Simulation summary

## Co4 Si6 Ti5 Zr1 in Amm2, #38
DFT-r2SCAN results
volume: 13.8 Å³ per atom

## Pb3Sn2SSe4 in I4/mmm, neutral Pb-on-Sn antisite, 30-atom cell
HISS results
remark: doubtful: the cells may differ in a second way, such as a distortion that only some of them made, so their differences needn't come from the stated change
theoretical widest gap near the Fermi level: 0.393 eV
theoretical gap between filled and empty levels: 0.393 eV

## PdAgF4 in P21/c, (001) surface, 8.4 Å film
DFT-r2SCAN results
remark: doubtful: a missing or small moment may come from starting with too little spin, or none
density of states within about 0.2 eV of the Fermi level: 0.724 states/eV per atom

## Au2 Pd2 Ti3 Zr5 in Imm2, #44
DFT-HSE06 results
formation energy: -0.44 eV per atom

## Al2 Co3 Mg1 in P4/mmm, #123
PBEsol+SOC results
theoretical band gap: 0.00 eV

## (10-11)-oriented Cu1 Pd2 Sn4 surface in R-3m, #166, 11.0 Å film
DFT-PBEsol results
work function: 4.38 eV

## Mo2 P7 Ta3 W2 in P3m1, #156, neutral phosphorus vacancy defect (Vac_P) (site 1 of 7), 42-atom cell, from the pure elements
DFT-PBEsol results
formation energy: 3.47 eV

## ilmenite-type SnTiO3 in R-3, sheet, 2 layers
MS2 results
electron affinity: 3.32 eV

## (0001)-oriented Ta2 W1 surface in P-3m1, #164, 8.5 Å film
r2SCAN+SOC results
density of states within about 0.2 eV of the Fermi level: 0.982 states/eV per atom

## Au1 In3 Pd5 in P6_3/mcm, #193, zinc substituting for palladium (Zn_Pd) (14-fold site), 1 in 20
DFT-HSE06 results
density of states within about 0.4 eV of the Fermi level: 0.287 states/eV per atom

## Br2 F1 Y1, two-dimensional structure
DFT-HSE06 results
lattice constant a: 4.123 Å
lattice constant b: 4.320 Å
height between the outermost atoms: 3.833 Å

## (11-20)-oriented C1 Hf2 Mg1 surface in R3m, #160, 8.1 Å film
HISS results
work function: 3.42 eV

## Zr2Ir3PtSi4 in P-4m2, neutral Ir vacancy (5-fold site), 40-atom cell, from the pure elements
AM05 results
remark: doubtful: it includes the strain energy of another functional's geometry
formation energy: 2.57 eV

## (11-20)-oriented Hf1 Nb1 Ta1 surface in P3m1, #156, 11.7 Å film
r2SCAN+SOC results
work function: 4.57 eV

## In1 La2 Zn2 in P4/mbm, #127, neutral antisite lanthanum on the indium sublattice (La_In), 30-atom cell
WC results
density of states within about 0.4 eV of the Fermi level: 0.894 states/eV per atom

## NiCu2 in P-3m1, (0001) surface, 12.2 Å film
EAM (force field) results
surface energy: 2.05 J/m²